When Au₂Ag₆Bi (space group Immm) (at 6 GPa) is calculated with HSE06 hybrid DFT, the cell volume per atom is 18.0 Å3/atom.
When TiNi₂Al (space group P4/mmm) is calculated with r2SCAN meta-GGA (remark: without LO-TO splitting), the maximum zone-center phonon frequency (no LO-TO splitting) is 362 cm⁻¹.